First-principles data

| formula | system | method | remark | result |
|---|---|---|---|---|
| chlorinated α-Al2O3(0001), with 5.1 terminal Cl and 5.1 bridging OH per nm² | N atom (in C4H13N2Si; bonded to 2 C and Si) of the adsorbed product of the step O-H* + SiH(NMe2)3 → O-SiH(NMe2)2* + HNMe2, coverage 0.73 per nm² | r2SCAN ΔSCF on r2SCAN+rVV10 geometries | its lab check passed, but had no case like this; the product may have lower forms | N 1s core ionization energy (relative to the vacuum level of the surface with no adsorbate, calibrated using one experimental peak) 405.34 eV |
| Si(100)(2×1) with 0.5 ML NH2 and 0.5 ML H paired on each dimer, with NH2 confined to one side of the row | surface N atom (bonded to 2 H, and to C of the adsorbate; 0.8 Å above the adsorbate-free surface's top heavy atom; one of 2 alike) beside reacted hexafluorobutadiene (turned into C4H4F6N2 (with H4N2 from the slab, on Si)), surface coverage 0.85 nm⁻² | r2SCAN ΔSCF on r2SCAN+rVV10 geometries | its lab check passed, but had no case like this; other products may be lower | N 1s core ionization energy (relative to the vacuum level of the surface with no adsorbate, calibrated using one experimental peak) 404.17 eV |
| pristine AlN(10-10) | surface N atom (bonded to N and 4 Al; 0.9 Å below the adsorbate-free surface's top heavy atom) beside reacted F2 (split into 2 × F (on Al)), surface coverage 1.08 nm⁻² | HSE06 ΔSCF on r2SCAN+rVV10 geometries | its lab check passed, but had no case like this; other products may be lower | N 1s core ionization energy (relative to the vacuum level of the surface with no adsorbate, calibrated using one experimental peak) 401.98 eV; N 1s CLS relative to the substrate component 0.86 eV |
| bare diamond(100), with symmetric dimers (2×1) | N atom (in C8H23HfN4; bonded to 2 C and Hf, and to C of the surface) of reacted Hf(NMe2)4 (split into C8H23HfN4 (on C) and H (on C)), coverage 0.99 per nm² | PBEsol ΔSCF on r2SCAN+rVV10 geometries | its lab check passed, but had no case like this; other products may be lower | N 1s core ionization energy (relative to the vacuum level of the surface with no adsorbate, calibrated using one experimental peak) 404.95 eV |
| hydroxylated w-ZnO(0001) with a bridging OH coverage of 5.6 nm⁻² | N atom (in C4H12InN2; bonded to 2 C and In, and to Zn of the surface) of the adsorbed product of the step O-H* + In(NMe2)3 → O-In(NMe2)2* + HNMe2, surface coverage 0.92 nm⁻² | r2SCAN ΔSCF on r2SCAN+rVV10 geometries | its lab check passed, but had no case like this; the slab has an unscreened polarization field; the slab's own field lowers the top's lines by roughly 0.2 eV against the substrate's; the product may have lower forms | N 1s core ionization energy (relative to the vacuum level of the surface with no adsorbate, calibrated using one experimental peak) 401.29 eV |
| pristine TiN(100) | surface N atom (bonded to 5 Ti, and to Si of the adsorbate; 0.2 Å above the adsorbate-free surface's top heavy atom) beside the adsorbed product of the step SiH2(NHtBu)2 → SiH2(NHtBu)* + NHtBu*, surface coverage 0.86 nm⁻² | RPBE ΔSCF on r2SCAN+rVV10 geometries | its lab check passed, but had no case like this; the program warned about the relaxation's electronic state; the product may have lower forms | binding energy of the N 1s photoemission line (zero at the Fermi level, calibrated using one measured line) 397.73 eV; N 1s CLS relative to the substrate component 0.51 eV |
| amorphous HfO2 sandwiched between TaN(001) electrodes with 4.8 additional O atoms/nm² | N atom (bonded to 1 Ta at 1.90 Å and 2 Hf at 2.19 Å; 0.1 Å from the defect's centre; 1.9 Å into the amorphous HfO2 from the electrode's outer plane) at an O vacancy (2.0 Å into the amorphous HfO2 from the electrode's outer plane) in a stack | PBEsol ΔSCF on r2SCAN geometries | atoms' shifts narrowly missed their lab check; one small model of the interface; the stack has a lower, rebuilt form; includes a wider rearrangement of the stack; atoms move off their sites | N 1s CEBE (zero at EF, scale calibrated to one measured line) 396.56 eV; ΔBE of N 1s (reference: mean line inside the electrode, defect absent) -1.74 eV; initial-state component of the N 1s binding-energy shift, referenced to the average peak position inside the electrode in the defect-free structure -1.81 eV; N 1s BE shift due to core-hole screening, relative to the mean line inside the electrode with the defect absent 0.07 eV |
| non-crystalline Al2O3 layer over a non-crystalline InGaZn4O7 underlayer | added N atom (bonded to 1 O at 1.54 Å and 3 Al at 1.89 to 1.96 Å; 5.3 Å into the amorphous Al2O3 from the interface) at an O vacancy with added N (charge +1; 5.3 Å into the amorphous Al2O3 from the interface) in a stack | PBEsol ΔSCF on HSE06 geometries | atoms' shifts narrowly missed their lab check; one small model of the interface; a final state kept from drawing electrons into an empty level | core-level N 1s binding energy (on a scale that puts the mean O 1s line of the amorphous Al2O3 at 531 eV, calibrated to one measured line of each element) 399.07 eV |
| amorphous Si3N4 terminated with 4.3 F and 4.3 NH per nm² | surface N atom (bonded to H and 2 Si, and to Ga of the adsorbate; 0.8 Å below the adsorbate-free surface's top heavy atom) beside intact adsorbed GaMe3, surface coverage 0.86 nm⁻² | r2SCAN ΔSCF on r2SCAN+rVV10 geometries | its lab check passed, but had no case like this; one small patch, and a learned potential made the glass; the surface is metastable, as it has a lower form | N 1s core ionization energy (relative to the vacuum level of the surface with no adsorbate, calibrated using one experimental peak) 403.22 eV; N 1s CLS relative to the substrate component 0.41 eV; initial-state contribution to the substrate-referenced nitrogen 1s binding-energy shift 0.24 eV; N 1s final-state shift vs. the substrate line 0.17 eV |
| structurally distorted (100)-oriented cubic TaN with a bare surface | N atom (in C12H30N4W; bonded to C and W, and to Ta of the surface; one of 2 alike) of reacted W(NtBu)2(NMe2)2 (split into C10H24N3W (on N and Ta) and C2H6N (on Ta)), surface coverage 0.65 nm⁻² | PBEsol ΔSCF on r2SCAN+rVV10 geometries | its lab check passed, but had no case like this; the thin slab distorts; the surface is metastable, as it has a lower form; the slab is probably too thin, so it may be 0.4 eV off; other products may be lower | binding energy of the N 1s photoemission line (zero at the Fermi level, calibrated using one measured line) 397.83 eV; N 1s CLS relative to the substrate component -0.81 eV |
| bare monoclinic HfO2(-111) | N atom (bonded to N and C, and to Hf of the surface) of intact adsorbed benzotriazole, coverage 0.76 per nm² | HSE06 ΔSCF on r2SCAN+rVV10 geometries | its lab check passed, but had no case like this; at best metastable, as a reacted form is lower; less sure, as electrons probably drifted into a level that the hole pulls down | N 1s core ionization energy (relative to the vacuum level of the surface with no adsorbate, calibrated using one experimental peak) 406.26 eV |
| α-cristobalite SiO2(101) surface with 4.9 single silanol groups per nm² | N atom (in C4H11GaN2; bonded to 2 C and Ga; accepting an H bond from O; one of 2 alike) of the adsorbed product of the step O-Ga(NMe2)2* + H → O-Ga(NMe2)(NMeCH2)* + H2 (earlier: Ga(NMe2)3 monomer binds at O-H and loses NMe2 as HNMe2), surface coverage 0.61 nm⁻² | HSE06 ΔSCF on r2SCAN+rVV10 geometries | its lab check passed, but had no case like this; the product may have lower forms | N 1s core ionization energy (relative to the vacuum level of the surface with no adsorbate, calibrated using one experimental peak) 404.31 eV |
| bare Si0.5Ge0.5(100), with buckled dimers (p(2×2)) | N atom (bonded to 2 H and N) of intact adsorbed N2H4, coverage 0.82 per nm² | HSE06 ΔSCF on r2SCAN+rVV10 geometries | one random arrangement of the alloy; less sure, as electrons probably drifted into a level that the hole pulls down | N 1s core ionization energy (relative to the vacuum level of the surface with no adsorbate, calibrated using one experimental peak) 405.49 eV |
| Ru(0001)-(2×2) with 0.25 ML of O in hcp sites | N atom (bonded to O and Co) of intact adsorbed Co(CO)3(NO), surface coverage 0.99 nm⁻² | r2SCAN ΔSCF on r2SCAN+rVV10 geometries | its lab check passed, but had no case like this | binding energy of the N 1s photoemission line (zero at the Fermi level, calibrated using one measured line) 400.37 eV |
| uncovered (110) face of molybdenum | N atom (bonded to 2 C and W) of intact adsorbed W(NtBu)2(NMe2)2, surface coverage 0.65 nm⁻² | PBEsol ΔSCF on r2SCAN+rVV10 geometries | its lab check passed, but had no case like this; partly dissociated, with a bond stretched by over 18%; at best metastable, as a reacted form is lower | binding energy of the N 1s photoemission line (zero at the Fermi level, calibrated using one measured line) 398.27 eV |
| uncovered (0001) face of cobalt | N atom (bonded to N, and to 3 Co of the surface) of intact adsorbed N2O, surface coverage 1.19 nm⁻² | RPBE ΔSCF on r2SCAN+rVV10 geometries | at best metastable, as a reacted form is lower | binding energy of the N 1s photoemission line (zero at the Fermi level, calibrated using one measured line) 397.83 eV |
| bare bixbyite In2O3(111) | N atom (bonded to 2 C and Hf; one of 2 alike) of intact adsorbed Hf(NEtMe)4, coverage 0.56 per nm² | PBEsol ΔSCF on r2SCAN+rVV10 geometries | its lab check passed, but had no case like this | N 1s core ionization energy (relative to the vacuum level of the surface with no adsorbate, calibrated using one experimental peak) 402.93 eV |
| bare (101) surface of anatase TiO2 | N atom (in C4H12HfN2; bonded to 2 C and Hf, and to Ti of the surface) of the adsorbed product of the step Hf(NMe2)3* → Hf(NMe2)2* + NMe2* (earlier: Hf(NMe2)4 dissociates at its bond to NMe2), surface coverage 0.86 nm⁻² | PBEsol ΔSCF on r2SCAN+rVV10 geometries | its lab check passed, but had no case like this; the product may have lower forms | N 1s core ionization energy (relative to the vacuum level of the surface with no adsorbate, calibrated using one experimental peak) 403.48 eV |
| clean Ge(100)-p(2×2) with buckled dimers | N atom (in C6H18N3Sn; bonded to 2 C and Sn) of reacted Sn(NMe2)4 (split into C6H18N3Sn (on Ge) and C2H6N (on Ge)), surface coverage 0.78 nm⁻² | r2SCAN ΔSCF on r2SCAN+rVV10 geometries | its lab check passed, but had no case like this; other products may be lower | N 1s core ionization energy (relative to the vacuum level of the surface with no adsorbate, calibrated using one experimental peak) 402.63 eV |
| (10-10)-oriented GaN whose outermost Ga atoms each carry one NH2 and whose outermost N atoms each carry one H | surface N atom (bonded to 2 H and Ga, and to Mo of the adsorbate; donating an H bond to N; level with the adsorbate-free surface's top heavy atom) beside intact adsorbed MoO2Cl2, surface coverage 1.01 nm⁻² | HSE06 ΔSCF on r2SCAN+rVV10 geometries | its lab check passed, but had no case like this | N 1s core ionization energy (relative to the vacuum level of the surface with no adsorbate, calibrated using one experimental peak) 402.84 eV; N 1s CLS relative to the substrate component 1.66 eV |
| (-111)-oriented monoclinic ZrO2 after surface hydroxylation (4.5 × 10¹⁴ OH/cm² in bridging sites) | N atom (bonded to 2 C and Zr, and to Zr of the surface; one of 2 alike) of intact adsorbed ZrCp(NMe2)3, surface coverage 0.75 nm⁻² | r2SCAN ΔSCF on r2SCAN+rVV10 geometries | its lab check passed, but had no case like this; partly dissociated, with a bond stretched by over 18%; a bond of the surface opens | N 1s core ionization energy (relative to the vacuum level of the surface with no adsorbate, calibrated using one experimental peak) 402.48 eV |
| uncovered (110) face of tungsten | N atom (bonded to 2 C and Hf, and to W of the surface) of intact adsorbed HfCp(NMe2)3, surface coverage 0.88 nm⁻² | PBEsol ΔSCF on r2SCAN+rVV10 geometries | its lab check passed, but had no case like this; partly dissociated, with a bond stretched by over 18% | binding energy of the N 1s photoemission line (zero at the Fermi level, calibrated using one measured line) 398.67 eV |
| hydroxylated rutile SnO2(110), with 4.7 terminal OH and 4.7 bridging OH per nm² | N atom (in H3N2; bonded to 2 H and N; accepting an H bond from O, donating an H bond to O) of the adsorbed product of the step OH* + N2H4 → NHNH2* + H2O, coverage 0.78 per nm² | PBEsol ΔSCF on r2SCAN+rVV10 geometries | its lab check passed, but had no case like this; the product may have lower forms | N 1s core ionization energy (relative to the vacuum level of the surface with no adsorbate, calibrated using one experimental peak) 405.65 eV |
| pristine In0.5Ga0.5As(110) | N atom (bonded to 2 C and Si, and to In of the surface) of intact adsorbed SiMe2(NMe2)2, surface coverage 0.69 nm⁻² | PBEsol ΔSCF on r2SCAN+rVV10 geometries | its lab check passed, but had no case like this; the alloy is an ordered stand-in | N 1s core ionization energy (relative to the vacuum level of the surface with no adsorbate, calibrated using one experimental peak) 404.08 eV |